Calculated properties

DFT-r2SCAN run on trigonal RbTi5N6 in P-3m1 finished: compression modulus = 208 GPa
HSE06+D3 run on tetragonal SiSe2 in P-4m2 finished: enthalpy of formation = -0.45 eV/atom [measured: SiSe2 (phase not stated): formation enthalpy -177.6 kJ/mol (single crystal, 298.15 K, fluorine combustion calorimetry)]
r2SCAN+D4 run on Nb2Mo3Te10 in C2/m finished: average surface energy of the equilibrium crystal shape = 0.33 J/m^2, relative area of the most exposed facet family in the Wulff construction = 57 %, flatness of the equilibrium crystal shape = 3.36, elongation of the equilibrium crystal shape = 1.01, sphericity of the equilibrium crystal shape = 0.73, nanoparticle formation energy (size 5 nm) = -0.288 eV/atom
the study of doping limits (r2SCAN, against HSE06's band edges) run on monoclinic Ti4B2O11 in P2/c finished: lowest Fermi level attainable by p-type doping, referenced to the VBM = 1.93 eV, n-type dopability limit below the conduction-band minimum (CBM) = -0.34 eV
DFT-r2SCAN run on LaBi7Sc7SbO24 in R3, neutral Bi vacancy finished: net magnetic moment of the vacancy supercell relative to the pristine supercell = 1 μ_B
the Wannier-Mott model (on r2SCAN's masses and permittivity) run on monoclinic Mg9HgAl4Se16 in C2 (remark: by the Wannier-Mott model) finished: calculated excitonic binding energy entering the optical bandgap = 0.11 eV
r2SCAN+rVV10 run on trigonal YFe2 in P-3m1 finished: calculated E_gap = 0.00 eV
DFT-r2SCAN run on triclinic In4GaO6(PO4) in P-1 finished: mean atomic volume = 12.8 Å3/atom
DFT-r2SCAN run on monoclinic LiAl7O2N6 in P2/m finished: density = 3.10 g cm⁻³, formation energy with respect to competing phases = 31 meV/atom, cohesive energy (E_coh) = 5.76 eV/atom
DFT-r2SCAN run on cubic Sc3ZrN4 in Pm-3m finished: net magnetization = 0.00 μ_B/atom
DFT-r2SCAN run on NbV3C2 in Imma, (013) surface finished: surface energy per unit area = 2.93 J/m^2
DFT-r2SCAN run on monoclinic ZrTa2C3 in C2/m, single copper impurity atom finished: solution energy of Cu = 2.84 eV, heat of solution of copper at its solubility limit = 2.84 eV, Cu impurity relaxation volume Ω_rel = 8.5 Å^3, solution enthalpy difference (at saturation minus from the element) = 0.00 eV
DFT-r2SCAN run on monoclinic Al2CS in Pm finished: shear modulus = 73 GPa, Young's modulus = 183 GPa
DFT-r2SCAN run on Be9C3N2 in I-4m2, neutral N vacancy, N-rich finished: ΔEf = 5.11 eV
DFT-r2SCAN run on tetragonal LiZnGa3As4 in P-42m finished: ionisation energy of a hydrogen-like donor = 3.2 meV, donor Bohr radius = 149.6 Å, static permittivity εs in the screened Coulomb potential of a point charge = 15.1
r2SCAN+rVV10, against HSE06's band edges run on Cu4Ga3BTe8 in C2, interstitial H finished: donor ionisation energy (EC − ED) = 1.00 eV, acceptor ionisation energy (EA − EV) = 0.51 eV, depth of the defect's deepest level from the nearer band edge = 0.51 eV, E_f(H_i⁺, EF = E_VBM) = 1.49 eV